DFT results

dissociative ionization of gaseous RuF2(NH2) into RuF(NH2) + F⁺ + 2 e⁻ by electron impact by B2GP-PLYP-D3(BJ)//ωB97X-D3(BJ) (remark: not checked against measurements; a ground state's spin is unsure) => thermochemical threshold energy at 0 K 21.29 eV
Si (Fd-3m), perfect screw dislocation, Burgers vector 1/2⟨110⟩, line along ⟨110⟩, core structure: shuffle set, in the middle of a six-membered ring, dipole array with cores 19 Å apart by r2SCAN meta-GGA (remark: this method missed its lab check; the lowest core is split in two, so its energy depends on the cell) => core energy above that of the lowest structure in r2SCAN 0.248 eV/Å
CO adsorbed on Al/Ni-terminated NiAl(110) precovered with 8.5 CO per nm², 0.94 nm² cell by rev-vdW-DF2 => net Bader charge on the adsorbate -0.35 e, work function change on adsorption 0.01 eV, highest harmonic wavenumber of the adsorbate 2010 cm-1
wurtzite GaN (P63mc), interstitial Mo, net spin 3 μB at charge +3 and 2 μB at charge +2 by DD-r2SCAN => transition level above valence band (+3/+2) 1.83 eV, transition level below conduction band (+3/+2) 1.86 eV